Simulation summary

## LuZn2 (P6/mmm)
DFT (r2SCAN) results
formation energy: -0.41 eV/atom